Calculated properties

non-polar orthorhombic (Pbcn) HfO2 with Sr on 3.12% of the cation sites, compensating vacancies on 1.56% of the O sites and uncompensated vacancies on 1.56% of the O sites, stress-free, one quasi-random Hf31SrO62 cell by r2SCAN+rVV10 -> mean Bader charge of Sr 1.59 e, mean Bader charge of Hf 2.69 e, mean Bader charge of O -1.37 e